Simulation summary

Formula & Symmetry & Case & Method & Remark & Axial hyperfine parameter b of ⁹¹Zr (defined by A∥ = a + 2b) [MHz] \\
\hline
monoclinic ZrO2 & P2_1/c & Ta_Zr center, charge 0, spin 1/2, about C1 symmetry, nucleus: Zr with 7 O at 2.05 to 2.28 Å, 3.44 Å from the atom with the most spin & PBEsol on HSE06 geometries & hardly checked against measurements for such a metal; the isotropic part lacks core polarization & 0.83 \\
HfZrO4 & Pc & Pt on Hf's site, polar orthorhombic phase, Hf and Zr in alternate (001) planes, charge -3, spin 1/2, about C1 symmetry, nucleus: Zr with 7 O at 2.07 to 2.32 Å, 3.9 Å from the atom with the most spin & DD-PBE0 on HSE06 geometries & hardly checked against measurements for such a metal; this charge is never the stable one; the isotropic part lacks core polarization & -1.60 \\